DFT results

Crystal; Symmetry; Case; Theory; Result; expt.
Ni₂PdRuSi₄; Pm; uniaxially strained by +1.5% along [010]; PBEsol; "lattice parameter a 5.488 Å; b 3.119 Å; lattice constant c 6.057 Å; mass per unit volume 7.002 g/cm3; average nearest-neighbor distance 2.333 Å; shortest center-to-vertex distance in the Ni coordination polyhedron 2.322 Å"; -
MoTa₂C₃; P3̄m1; -; r²SCAN; "lattice parameter a 3.137 Å; lattice constant c 7.677 Å; mass per unit volume 12.54 g/cm3; average nearest-neighbor distance 2.213 Å"; -
Zr2SSe3; P3m1; -; PBE+D3(BJ); "lattice parameter a 3.714 Å; lattice constant c 11.92 Å; mass per unit volume 5.265 g/cm3; average nearest-neighbor distance 2.642 Å"; -
Na3As-type Rb₃As; -; biaxial ε_∥ = +1%, (0001) plane; PBE; "lattice parameter a 6.236 Å; lattice constant c 10.85 Å; mass per unit volume 3.011 g/cm3; average nearest-neighbor distance 3.565 Å; shortest center-to-vertex distance in the Rb coordination polyhedron 3.554 Å; longest Rb bond length in the first coordination shell 4.058 Å"; unstrained Rb3As (Na3As type, P63/mmc): a = 6.057, c = 10.73 Å